crystal; system; functional; remark; binding energy of occupied level 9, counted from the highest, with levels of like energy grouped [eV]; binding energy of occupied level 10, counted from the highest, with levels of like energy grouped [eV]; binding energy of occupied level 11, counted from the highest, with levels of like energy grouped [eV]
gaseous tBuI; name: tert-butyl iodide; G0W0@ωB97X-D3(BJ)//ωB97X-D3(BJ); not checked against measurements; 21.0; 22.8; 26.1
gaseous SeMe(SMe); name: (methanethiolato)(methyl)selenium; G0W0@ωB97X-D3(BJ)//ωB97X-D3(BJ); not checked against measurements; 21.6; 23.7; 24.8